Computed values

[DFT-r2SCAN] rhombohedral Hf₃Cu₂AgS₈ in R3̄m: volume = 20.1 Å³/atom
[rev-vdW-DF2] hexagonal niobium diselenide (NbSe₂) in P6₃/mmc, uniaxial strain ∥ [11̄00]: +3%: density of states within about 0.4 eV of the Fermi level = 0.631 states/eV per atom, energy relative to the unstrained cell = 7.342 meV/atom, uniaxial stress, positive in tension = 3.557 GPa
[DFT-HSE06] Ta2SnSi3C6 in P1, on the lattice of Ge2SnSi3C6: density of states within about 0.4 eV of the Fermi level = 0.168 states/eV per atom
[DFT-r2SCAN] orthorhombic Hf₄IrRhCo₂ in Amm2: formation energy = -0.63 eV/atom
[DFT-PBEsol] rhombohedral LaAlAs₂O₆ in R3̄: hole mass (harmonic mean over directions) = 1.927 m_e
[DFT-PBEsol] Al5N3PAs in Imm2, -0.5% biaxial strain in the (010) plane: density of states within about 0.2 eV of the Fermi level = 0.045 states/eV per atom
[DFT-PBEsol] monoclinic CrWN₂ in Cm, -2.25% biaxial strain parallel to (001): longest distance from N to its first shell of neighbours = 2.111 Å, strain normal to the (001) plane = 1.490 %
[DFT-r2SCAN] monteponite (cadmium oxide), uniaxial strain ∥ [001]: -4.5%: calculated band gap = 0.00 eV; vs experiment: unstrained CdO (Fm-3m): optical gap 2.3 eV (direct)
[v2-sregTM] orthorhombic Ir₂Rh₄Al₃Ga₃ in Pmmm: calculated band gap = 0.00 eV
[optB86b-vdW] tetragonal LuAgP₂ in P4/nmm (remark: doubtful: it includes the strain energy of another functional's geometry): formation energy = -0.71 eV/atom
[DFT-HSE06] orthorhombic TaCoNi in Cmcm: bulk modulus = 252 GPa
[DFT-r2SCAN] monoclinic In₅GaP₄Sb₂ in Cm, +0.8% biaxial strain parallel to (001): volume = 27.9 Å³/atom
[DFT-r2SCAN] hexagonal Y₃Au₂Cu₃ in P6̄2m: density of states within about 0.2 eV of the Fermi level = 0.754 states/eV per atom
[DFT-PBEsol] TlSe-type indium monotelluride, +2.4% uniaxial deformation along [001], cell otherwise fixed: reflectance at 589 nm = 52.41 %, refractive index at 589 nm = 5.290, extinction coefficient at 589 nm = 2.212, refractive index at 193 nm = 0.892, extinction coefficient at 193 nm = 2.082
[DFT-PBEsol] RuNi5Cu2 in P-6m2: volume = 11.1 Å³/atom
[DFT-PBEsol] Pb2Hg2S3Se in R3m: volume = 23.5 Å³/atom